Computed values

Q: What does r2SCAN shifted to the HSE06 gap give for CeCdPa₂O₈ (cerium cadmium protactinium oxide) (I4̄m2, #119)?
A: The long-wavelength refractive index is 2.27, the high-frequency relative permittivity is 5.17, the index of refraction at 589 nm is 2.36, the Δn(λ → ∞) is 0.001, the birefringence Δn at 589 nm is 0.000 and the νd is 19.

Task: estimate the r2SCAN+rVV10 shifted to the HSE06 gap result for Ba(H2S)(SH)2 (Pmc21).
Answer: long-wavelength refractive index 1.89, high-frequency relative permittivity 3.57, index of refraction at 589 nm 1.94, Δn(λ → ∞) 0.104, birefringence Δn at 589 nm 0.119 and νd 26

Task: estimate the r2SCAN+rVV10 shifted to the HSE06 gap result for C₁₄H₁₂Br₂CoO₆ (C2/c, #15).
Answer: long-wavelength refractive index 1.82, high-frequency relative permittivity 3.32, index of refraction at 589 nm 1.89, Δn(λ → ∞) 0.323, birefringence Δn at 589 nm 0.369 and νd 14

Q: What does r2SCAN+U shifted to the HSE06 gap give for NaLiUBr6 (P-31c)?
A: The long-wavelength refractive index is 1.81, the high-frequency relative permittivity is 3.29, the index of refraction at 589 nm is 1.86, the Δn(λ → ∞) is 0.019, the birefringence Δn at 589 nm is 0.022 and the νd is 25.

Task: estimate the r2SCAN+rVV10 shifted to the HSE06 gap result for C₇H₅NSSe (P2₁/c, #14).
Answer: long-wavelength refractive index 2.05, high-frequency relative permittivity 4.19, index of refraction at 589 nm 2.18, Δn(λ → ∞) 0.445, birefringence Δn at 589 nm 0.552 and νd 8.6

Task: estimate the r2SCAN shifted to the HSE06 gap result for Al₉Si₂O₁₉B (Cm, #8).
Answer: long-wavelength refractive index 1.61, high-frequency relative permittivity 2.58, index of refraction at 589 nm 1.62, Δn(λ → ∞) 0.018, birefringence Δn at 589 nm 0.018 and νd 83

Task: estimate the r2SCAN+rVV10 shifted to the HSE06 gap result for CsMgRhCl₆ (cesium magnesium rhodium chloride) (P312, #149).
Answer: long-wavelength refractive index 1.77, high-frequency relative permittivity 3.14, index of refraction at 589 nm 1.82, Δn(λ → ∞) 0.019, birefringence Δn at 589 nm 0.028 and νd 21

Q: What does r2SCAN+rVV10 shifted to the HSE06 gap give for CeLaH₂Cl₄ (P6̄m2, #187)?
A: The long-wavelength refractive index is 1.79, the high-frequency relative permittivity is 3.19, the index of refraction at 589 nm is 1.81, the Δn(λ → ∞) is 0.105, the birefringence Δn at 589 nm is 0.113 and the νd is 53.

Task: estimate the r2SCAN shifted to the HSE06 gap result for MgTiO₃ (magnesium titanium oxide) (I4/mcm, #140).
Answer: long-wavelength refractive index 2.22, high-frequency relative permittivity 4.94, index of refraction at 589 nm 2.31, Δn(λ → ∞) 0.003, birefringence Δn at 589 nm 0.010 and νd 19
Measurements on MgTiO3 (geikielite (hexagonal), R-3) find a refractive index of 2.19 (mean index).

Q: What does r2SCAN+rVV10 shifted to the HSE06 gap give for Sr2ZnBi2 (Pbcm)?
A: The long-wavelength refractive index is 3.58, the high-frequency relative permittivity is 12.8, the index of refraction at 589 nm is 4.94, the Δn(λ → ∞) is 0.573, the birefringence Δn at 589 nm is 0.250 and the direct absorption edge (α = 1 μm⁻¹) is 0.89 eV.

Task: estimate the r2SCAN shifted to the HSE06 gap result for ZnAs₂ (zinc arsenide) (P4₃2₁2, #96).
Answer: long-wavelength refractive index 3.19, high-frequency relative permittivity 10.2, index of refraction at 589 nm 3.94, Δn(λ → ∞) 0.070, birefringence Δn at 589 nm 0.286 and direct absorption edge (α = 1 μm⁻¹) 1.93 eV

Task: estimate the r2SCAN+rVV10 shifted to the HSE06 gap result for Tl₄O₃ (thallium oxide) (P2₁/m, #11).
Answer: long-wavelength refractive index 2.86, high-frequency relative permittivity 8.18, index of refraction at 589 nm 3.55, Δn(λ → ∞) 0.051, birefringence Δn at 589 nm 0.222 and direct absorption edge (α = 1 μm⁻¹) 2.03 eV

Q: What does r2SCAN+U shifted to the HSE06 gap give for Fe₂Ti₃SnP₆O₂₄ (P1, #1)?
A: The long-wavelength refractive index is 1.85, the high-frequency relative permittivity is 3.42, the index of refraction at 589 nm is 1.72, the Δn(λ → ∞) is 0.272, the birefringence Δn at 589 nm is 0.135 and the direct absorption edge (α = 1 μm⁻¹) is 1.42 eV.

Task: estimate the r2SCAN shifted to the HSE06 gap result for KNiTiS₃ (potassium nickel titanium sulfide) (P2₁/m, #11).
Answer: long-wavelength refractive index 3.12, high-frequency relative permittivity 9.73, index of refraction at 589 nm 3.33, Δn(λ → ∞) 1.152, birefringence Δn at 589 nm 1.404 and direct absorption edge (α = 1 μm⁻¹) 1.14 eV

Q: What does r2SCAN+rVV10 shifted to the HSE06 gap give for C₂₂H₃₆N₄O₈ (P1̄, #2)?
A: The long-wavelength refractive index is 1.65, the high-frequency relative permittivity is 2.73, the index of refraction at 589 nm is 1.68, the Δn(λ → ∞) is 0.182, the birefringence Δn at 589 nm is 0.210 and the νd is 34.

Q: What does r2SCAN+rVV10 shifted to the HSE06 gap give for AgBr₂Cl (Cm, #8)?
A: The long-wavelength refractive index is 2.54, the high-frequency relative permittivity is 6.44, the index of refraction at 589 nm is 3.11, the Δn(λ → ∞) is 1.558, the birefringence Δn at 589 nm is 2.563 and the direct absorption edge (α = 1 μm⁻¹) is 2.11 eV.

Task: estimate the r2SCAN+rVV10 shifted to the HSE06 gap result for NaKGe₂Cl₆ (C2/c, #15).
Answer: long-wavelength refractive index 1.77, high-frequency relative permittivity 3.13, index of refraction at 589 nm 1.81, Δn(λ → ∞) 0.028, birefringence Δn at 589 nm 0.033 and νd 25

Q: What does r2SCAN shifted to the HSE06 gap give for K₃Pr₂SmO₆ (potassium praseodymium samarium oxide) (C2/m, #12)?
A: The long-wavelength refractive index is 1.84, the high-frequency relative permittivity is 3.38, the index of refraction at 589 nm is 1.87, the Δn(λ → ∞) is 0.092, the birefringence Δn at 589 nm is 0.100 and the νd is 36.

Q: What does r2SCAN shifted to the HSE06 gap + SOC give for Ba3InBi3 (P63/m)?
A: The long-wavelength refractive index is 3.21, the high-frequency relative permittivity is 10.3, the index of refraction at 589 nm is 3.35, the Δn(λ → ∞) is 0.641, the birefringence Δn at 589 nm is 0.615 and the direct absorption edge (α = 1 μm⁻¹) is 1.12 eV.

Q: What does r2SCAN+rVV10 shifted to the HSE06 gap give for Pb2In3PaTe6 (C2/m)?
A: The long-wavelength refractive index is 3.83, the high-frequency relative permittivity is 14.7, the index of refraction at 589 nm is 4.21, the Δn(λ → ∞) is 0.113, the birefringence Δn at 589 nm is 0.113 and the direct absorption edge (α = 1 μm⁻¹) is 1.42 eV.

Q: What does r2SCAN shifted to the HSE06 gap give for SrTa2O3(PO4)2 (R-3m)?
A: The long-wavelength refractive index is 1.82, the high-frequency relative permittivity is 3.31, the index of refraction at 589 nm is 1.86, the Δn(λ → ∞) is 0.005, the birefringence Δn at 589 nm is 0.015 and the νd is 30.

Q: What does r2SCAN shifted to the HSE06 gap give for γ-K₂CO₃?
A: The long-wavelength refractive index is 1.53, the high-frequency relative permittivity is 2.34, the index of refraction at 589 nm is 1.54, the Δn(λ → ∞) is 0.102, the birefringence Δn at 589 nm is 0.108 and the νd is 68.
As measured, K2CO3 (P21/c) has a refractive index of 1.531 (monoclinic, at 589 nm).

Task: estimate the r2SCAN+rVV10 shifted to the HSE06 gap result for Cs₃La₂PuS₆ (cesium lanthanum plutonium sulfide) (C2/m, #12).
Answer: long-wavelength refractive index 2.07, high-frequency relative permittivity 4.30, index of refraction at 589 nm 2.15, Δn(λ → ∞) 0.098, birefringence Δn at 589 nm 0.124 and direct absorption edge (α = 1 μm⁻¹) 3.02 eV

Task: estimate the r2SCAN+rVV10 shifted to the HSE06 gap result for LiN3O4·2H2O (C2/c).
Answer: long-wavelength refractive index 1.68, high-frequency relative permittivity 2.81, index of refraction at 589 nm 1.72, Δn(λ → ∞) 0.412, birefringence Δn at 589 nm 0.468 and νd 22